Formula  Symmetry  experimental value  Functional  Remark  E<sub>form</sub> [eV/atom]
ZnSnSeTe  P3m1  -  DFT-LDA  doubtful: it includes the strain energy of another functional's geometry  -0.28
CaTl2Po4  I4/mmm  -  GGA-PBEsol  -  -0.35
Mn<sub>8</sub>O  No. 225  -  GGA-PBEsol  doubtful  -0.25
CoNi<sub>3</sub>Al<sub>4</sub>  No. 123  -  rVV10  -  -0.64
PbPdBN  P4/nmm  -  DFT-LDA  doubtful: it includes the strain energy of another functional's geometry  -0.13
Sc<sub>4</sub>AsSe<sub>3</sub>  No. 139  -  GGA-PBEsol  -  -1.65
MnFeCo<sub>20</sub>Pt<sub>2</sub>  No. 38  -  SevenNet-0 (machine-learned potential)  -  0.00
Au<sub>2</sub>InBi<sub>3</sub>  No. 38  -  SOGGA  doubtful: it includes the strain energy of another functional's geometry  0.04
Ba<sub>2</sub>Ni<sub>4</sub>Sn<sub>3</sub>Bi  No. 115  -  HSE  -  -0.38
La<sub>2</sub>GaAl<sub>2</sub>Pb  No. 187  -  PET-MAD-S 1.6 (machine-learned potential)  -  -0.60
NaAlSiO<sub>4</sub>  No. 82  NaAlSiO4 (nepheline, P63): formation enthalpy -497 kcal/mol (298 K)  r²SCAN  -  -3.02
C<sub>2</sub>H<sub>6</sub>Hg  No. 14  -  optB88-vdW  doubtful: it includes the strain energy of another functional's geometry  -0.02
Y<sub>2</sub>ZrC<sub>3</sub>  No. 164  -  LAK  doubtful: it includes the strain energy of another functional's geometry  -0.33
BaSe<sub>2</sub>S  No. 113  -  r2SCAN+D4  doubtful: it includes the strain energy of another functional's geometry  -1.24
La2CoCrO6  R-3  -  PBE+U  -  -2.89
ordered In<sub>0.75</sub>Al<sub>0.25</sub>As<sub>0.5</sub>Sb<sub>0.5</sub>  No. 115  -  r²SCAN  -  -0.32